TaNi4Zn (space group F-43m) / hybrid DFT (HSE06) / density of states within about 0.4 eV of the Fermi level 0.547 states/eV per atom
Cu2Zn2Ge (space group P-3m1) / optB88-vdW / density of states within about 0.4 eV of the Fermi level 0.242 states/eV per atom
NbRuO4 (space group Cmmm), 1 + 1 superlattice / SCAN / density of states within about 0.4 eV of the Fermi level 0.626 states/eV per atom
MgZnSi (space group P42/mmc), 1 + 1 superlattice / OFR2 / density of states within about 0.4 eV of the Fermi level 0.183 states/eV per atom
Nb2NiRu (space group P4/mmm), 1 + 1 superlattice / WC / density of states within about 0.4 eV of the Fermi level 0.912 states/eV per atom
TbYCuInC (space group Pmmm), 1 + 1 superlattice / MVS / density of states within about 0.4 eV of the Fermi level 0.855 states/eV per atom / spin polarisation near the Fermi level -27.61 % / largest spin moment on one atom 6.015 μB
Hf2ZrScNb4 (space group Cmm2), 1 + 1 superlattice / optB86b-vdW / density of states within about 0.4 eV of the Fermi level 1.499 states/eV per atom
TaTiIr10 (space group Pmmm), 1 + 1 superlattice / DFT (r2SCAN) / density of states within about 0.4 eV of the Fermi level 0.715 states/eV per atom
CVMo (space group P3m1), 3 + 3 superlattice / DFT (PBEsol) / density of states within about 0.4 eV of the Fermi level 0.548 states/eV per atom
Ta4MnP (space group P4/mcc) / DFT (PBEsol) / density of states within about 0.4 eV of the Fermi level 0.941 states/eV per atom
FeCoRuGe (space group F-43m), 1 + 1 superlattice / DFT-LDA / density of states within about 0.4 eV of the Fermi level 0.796 states/eV per atom / spin polarisation near the Fermi level -45.50 % / largest spin moment on one atom 2.980 μB
LaCoInGaBi (space group Pmmm), 1 + 1 superlattice / vdW-DF / density of states within about 0.4 eV of the Fermi level 0.711 states/eV per atom / shear modulus (Hill average) 21.81 GPa / Young's modulus (Hill average) 57.35 GPa / Poisson's ratio (Hill average) 0.315 / longitudinal speed of sound in a polycrystal 3.300 km/s / transverse speed of sound in a polycrystal 1.715 km/s
Zr6GeBi2 (space group P-6) / DFT (r2SCAN) / density of states within about 0.4 eV of the Fermi level 0.636 states/eV per atom
Pd3CuIn (space group C2/c) / DFT (r2SCAN) / density of states within about 0.4 eV of the Fermi level 0.375 states/eV per atom
HfNbCS (space group P-6m2) / r2SCAN+rVV10 / density of states within about 0.4 eV of the Fermi level 0.325 states/eV per atom
NiPdB (space group P4/nbm), 2 + 2 superlattice / SOGGA11 / density of states within about 0.4 eV of the Fermi level 0.619 states/eV per atom
Ru2NiPt8Au (space group Pmm2), 1 + 1 superlattice / hybrid DFT (HSE06) / density of states within about 0.4 eV of the Fermi level 0.565 states/eV per atom / spin polarisation near the Fermi level -15.95 % / largest spin moment on one atom 2.271 μB
ordered ZrSnS2.5SeTe0.5 (space group P3m1), 2 + 2 superlattice / HSE06+D3(BJ) / density of states within about 0.4 eV of the Fermi level 0.092 states/eV per atom
La2AuZnGe2 (space group P-6m2) / SOGGA / density of states within about 0.4 eV of the Fermi level 0.657 states/eV per atom
YCu3AsP (space group P-3m1), 2 + 2 superlattice / DFT-LDA / density of states within about 0.4 eV of the Fermi level 0.125 states/eV per atom
TaNbCo8Cu2 (space group P-4m2), 1 + 1 superlattice / DFT (r2SCAN) / density of states within about 0.4 eV of the Fermi level 0.954 states/eV per atom / spin polarisation near the Fermi level -50.91 % / largest spin moment on one atom 1.608 μB
Fe3AlSiGe (space group P4/mmm), 1 + 1 superlattice / DFT (PBEsol) / density of states within about 0.4 eV of the Fermi level 0.695 states/eV per atom
Mg4Ta2Pd3Pt3 (space group P4/mmm), 1 + 1 superlattice / hybrid DFT (HSE06) / density of states within about 0.4 eV of the Fermi level 0.346 states/eV per atom
LaTaFeSn2 (space group Cmmm), 2 + 2 superlattice / DFT (PBEsol) / density of states within about 0.4 eV of the Fermi level 0.783 states/eV per atom / spin polarisation near the Fermi level -15.75 % / largest spin moment on one atom 2.238 μB
Sr2CaIn2Sb4 (space group C2/m) / hybrid DFT (HSE06) / density of states within about 0.4 eV of the Fermi level 0.106 states/eV per atom
CoRhPt4 (space group Cmmm), 1 + 1 superlattice / DFT (r2SCAN) / density of states within about 0.4 eV of the Fermi level 0.975 states/eV per atom / spin polarisation near the Fermi level -19.04 % / largest spin moment on one atom 2.301 μB
CaCoRuSiGe (space group P4mm), 1 + 1 superlattice / DFT (r2SCAN) / density of states within about 0.4 eV of the Fermi level 0.623 states/eV per atom
CaCdGa3 (space group I-4m2) / hybrid DFT (HSE06) / density of states within about 0.4 eV of the Fermi level 0.187 states/eV per atom
Zr2TaSb (space group P4/mmm) / DFT (r2SCAN) / density of states within about 0.4 eV of the Fermi level 0.603 states/eV per atom
TiNbFe3Pt3 (space group Pmmm), 2 + 2 superlattice / v2-sregTM (remark: doubtful) / density of states within about 0.4 eV of the Fermi level 0.581 states/eV per atom / spin polarisation near the Fermi level -64.80 % / largest spin moment on one atom 2.548 μB
VMo2Si3C6 (space group P3m1) / hybrid DFT (HSE06) / density of states within about 0.4 eV of the Fermi level 0.281 states/eV per atom
V2Ru4ZnSi (space group P4/nmm), 2 + 2 superlattice / MS2 / density of states within about 0.4 eV of the Fermi level 0.239 states/eV per atom